First-principles data

With r2SCAN, we obtain for the orthorhombic dicobalt phosphide(0 0 1) surface (13.1 Å film) a N(E) within ~0.2 eV of E_F of 1.127 states/eV per atom.
With r2SCAN+D3(BJ), we obtain for a two-dimensional (2D) nanosheet of CuSnO2 (space group P4mm, no. 99) (3 layers) (remark: doubtful) a N(E) within ~0.2 eV of E_F of 0.303 states/eV per atom.
Calculations on the CoCu4(1 0 0) surface (space group C2/m, no. 12) (3.6 Å film) with PBEsol yield a N(E) within ~0.2 eV of E_F of 0.851 states/eV per atom, a spin polarization near E_F of -61.93 % and a largest local spin magnetic moment μ_spin of 1.793 Bohr magnetons.
With PBEsol, we obtain for the (0001) surface of α-Zr (space group P63/mmc) (15.4 Å film) a N(E) within ~0.2 eV of E_F of 1.294 states/eV per atom.
Calculations on the HfTi5N6(1 0 0) surface (space group C2/m, no. 12) (4.5 Å film) with PBEsol yield a N(E) within ~0.2 eV of E_F of 0.524 states/eV per atom.
Calculations on 1T-platinum diselenide with PBE yield a N(E) within ~0.2 eV of E_F of 0.229 states/eV per atom.
With revPBE, we obtain for the fcc cobalt(0 0 1) surface (15.6 Å film) a N(E) within ~0.2 eV of E_F of 1.089 states/eV per atom, a spin polarization near E_F of -74.30 % and a largest local spin magnetic moment μ_spin of 1.885 Bohr magnetons.
Calculations on the (010) surface of B33 ZrNi (space group Cmcm) (10.0 Å film) with PBE yield a N(E) within ~0.2 eV of E_F of 0.926 states/eV per atom.
With PBE, we obtain for PbGe (space group R-3m, no. 166) a N(E) within ~0.2 eV of E_F of 0.427 states/eV per atom and a mean carrier speed at the Fermi energy of 10.79 10⁵ m/s.
Calculations on LaNi2Si (space group R-3m, no. 166) with LDA yield a N(E) within ~0.2 eV of E_F of 0.719 states/eV per atom and a mean carrier speed at the Fermi energy of 4.204 10⁵ m/s.
With vdW-DF-C09, we obtain for a two-dimensional (2D) nanosheet of NbSn3S8 (space group P-3m1, no. 164) (1 layer) a N(E) within ~0.2 eV of E_F of 0.353 states/eV per atom.
With PBEsol, we obtain for L12 TaCo3 a N(E) within ~0.2 eV of E_F of 0.968 states/eV per atom and a mean carrier speed at the Fermi energy of 2.585 10⁵ m/s.
Calculations on the C54 titanium disilicide(0 0 1) surface (space group Fddd, no. 70) (6.4 Å film) with LDA yield a N(E) within ~0.2 eV of E_F of 0.878 states/eV per atom.
Calculations on the (1 0 1) face of SrFe2As2 (Sr-122) (space group I4/mmm, no. 139) (11.3 Å film) with PBE (remark: doubtful) yield a N(E) within ~0.2 eV of E_F of 1.087 states/eV per atom.
Calculations on the Ti2CoCuSb2(11-20) surface (space group R3m, no. 160) (4.2 Å film) with PBEsol yield a N(E) within ~0.2 eV of E_F of 1.546 states/eV per atom.
Calculations on the (1 1 1) face of Au (gold) (space group Fm-3m, no. 225) (4.7 Å film) with PBEsol (remark: doubtful) yield a N(E) within ~0.2 eV of E_F of 0.308 states/eV per atom.